Simulation summary

## ZnMg3S4 in R-3m, no. 166
r2SCAN meta-GGA results
minimum optical phonon frequency ω_min at the Γ point (imaginary modes negative): 78.89 cm-1
average electronic part of the relative permittivity: 5.563
polarization-averaged long-wavelength refractive index: 2.359
optical anisotropy Δn (ne − no): -0.033